Cd₃ZnS₂Se₂ (Cmm2, orthorhombic), neutral antisite Cd on the Zn sublattice, 32-atom cell, μi = μi(pure element) by PBEsol => ΔEf 0.25 eV
Cs₄CrSe₂S₂ (C2, monoclinic) by PET-OMat-S (machine-learned potential) => heat of formation -1.00 eV atom⁻¹
Rh₄PtGa₅ (P4/mmm, tetragonal), (110) facet, film thickness 8.3 Å by r2SCAN => workfunction 4.82 eV
Ir₆Pt₄NiPd (P1̄, triclinic) by r2SCAN+rVV10 => mean density of states in a window of roughly ±0.4 eV centred on EF 1.211 states/eV per atom, enthalpy of mixing ΔH_mix from the C2/m end members Ir₃Pt₂Ni and Ir₃Pt₂Pd 2.983 meV atom⁻¹
Mg₃HfNi₄ (P4/mmm, tetragonal), (110) facet, film thickness 10.9 Å by PBEsol => workfunction 4.11 eV
In4Ga3N7 (R3m), neutral N vacancy (site 5 of 7), 42-atom cell by r2SCAN => average outward breathing displacement of the defect's nearest neighbours -0.098 Å, greatest distance moved by any host atom 0.205 Å
Ca3InN3 (P63/m), (0001) surface, 7.5 Å film by HISS+SOC => conduction band minimum below the vacuum level 2.48 eV
SrPtNiGa₂ (P4/nmm, tetragonal), neutral Ni monovacancy, 30-atom supercell by r2SCAN => average outward breathing displacement of the defect's nearest neighbours -0.069 Å, greatest distance moved by any host atom 0.117 Å
Y₈GaAl₂ (P1̄, triclinic), neutral Al interstitial, 33-atom cell, μi = μi(pure element) by r2SCAN+D3(BJ)-ATM => ΔEf -0.03 eV
Au₆Ag₂Zn₃ (C2/m, monoclinic), Hg atom occupying an Ag lattice site, 1 out of 6 by r2SCAN (remark: doubtful: the k-mesh, or the interpolation on it, may be too coarse) => cell length a 9.780 Å, b lattice parameter 3.566 Å, c-axis length 10.94 Å
nickel dioxide (P6₃mc, hexagonal), two-dimensional structure, 1L by r2SCAN+rVV10 => VBM depth below vacuum 8.77 eV
Y₆VO₁₂ (R3̄, rhombohedral) by PBEsol (remark: doubtful) => mean density of states in a window of roughly ±0.4 eV centred on EF 0.466 states/eV per atom
Au4In2Sb (R-3m), (0001) surface, 13.2 Å film by PBEsol => workfunction 4.43 eV
Cs2CdAsH (P21/m), (100) surface, 7.2 Å film by r2SCAN => conduction band minimum below the vacuum level 0.53 eV
Co₃Pt₄Cu (P4/mmm, tetragonal), (110) facet, film thickness 7.6 Å by r2SCAN+rVV10 => net magnetization 0.96 μ_B/atom
Ca₃LaSn₁₂ (P4/mmm, tetragonal), neutral antisite La on the Ca sublattice (site 1 of 2), 32-atom cell, μi = μi(pure element) by vdW-DF2 (remark: doubtful: it includes the strain energy of another functional's geometry) => ΔEf -0.12 eV